First-principles data

Q: What does r²SCAN give for K1 O6 Rh3 (P-6m2, no. 187)?
A: The crystal density is 4.79 g cm⁻³, the formation energy with respect to competing phases is 75 meV atom⁻¹, the cohesion energy is 4.49 eV per atom and the total DOS at the Fermi energy is 0.58 per eV per atom.

Task: estimate the the study of adsorption in BEEF-vdW (on RPBE's structures) result for the (0001) surface of Ir2 Pt4 Rh1 (R-3m, no. 166) (slab: large).
Answer: BEEF-vdW ensemble spread in ΔE_ads(OH) 0.12 eV, BEEF-vdW ensemble spread in ΔE_ads(OOH) 0.26 eV and BEEF-vdW ensemble standard deviation of E_ads(OH) − E_ads(OOH) 0.17 eV

Task: estimate the r²SCAN result for the (01-12) surface of Cu3 Mg2 Pt1 (R-3m, no. 166).
Answer: surface energy 1.50 J/m2

Q: What does DD-r²SCANH with spin-orbit coupling give for HgBeO2 (P21)?
A: The computed Eg is 3.06 eV.

Q: What does r²SCAN+rVV10 give for Ag1 In1 Se1 Te1 (I212121, no. 24)?
A: The crystal density is 5.86 g cm⁻³, the formation energy with respect to competing phases is 11 meV atom⁻¹ and the cohesion energy is 3.16 eV per atom.

Q: What does the study of adsorption in BEEF-vdW (on RPBE's structures) give for the (0 0 1) surface of As1 Si1 Ti1 (P4/nmm, no. 129) (slab: large)?
A: The BEEF-vdW ensemble spread of the Cl* binding energy is 0.14 eV.

Q: What does r²SCAN+U give for Co1 O3 Th1 (Pnma, no. 62)?
A: The computed Eg (direct) is 3.07 eV.

Task: estimate the r²SCAN result for Ge1 O2 Pb1 Sr6 (Cmcm, no. 63).
Answer: magnetic moment 0.00 Bohr magnetons per atom

Q: What does r²SCAN give for Cu6 Mg1 O8 (Fm-3m, no. 225)?
A: The equilibrium crystal shape (ECS) elongation is 1, the Wulff shape flatness is 1, the mean specific surface energy of the Wulff polyhedron is 0.79 J/m2 and the formation energy of a 5-nanometer particle is -0.916 eV per atom.

Q: What does HSE give for Ge20 Sn3 (Pm-3n, no. 223)?
A: The computed Eg is 1.75 eV.

Q: What does r²SCAN give for C11 Ta5 Y6 (R-3m, no. 166)?
A: The heat of formation is -0.57 eV per atom.

Task: estimate the r²SCAN result for MgCoP (Pnma).
Answer: magnetic moment 0.00 Bohr magnetons per atom

Task: estimate the r²SCAN+rVV10 result for Ge1 Se1 Te1 (Cc, no. 9).
Answer: crystal density 5.04 g cm⁻³, formation energy with respect to competing phases 22 meV atom⁻¹ and cohesion energy 3.24 eV per atom
When Ge1 Se1 Te1 (β) is measured, the density is 5.2 g/cm³ (phase obtained by shock compression).

Q: What does HSE06+D3 give for Cl1 H1 Hg1 Mg1 S2 (P21/m, no. 11)?
A: The heat of formation is -0.88 eV per atom.

Q: What does r²SCAN give for N2 Sb1 Zr2 (P-3m1, no. 164) (rich: N)?
A: The surface energy γ of the lowest-energy face in its most stable termination at the nitrogen-rich limit is 0.49 J/m2 and the work function of the most stable termination of the lowest-energy surface in the N-rich limit is 5.10 eV.

Q: What does r²SCAN give for Cu1 Ga1 P4 Si2 (Pc, no. 7)?
A: The heat of formation is -0.34 eV per atom.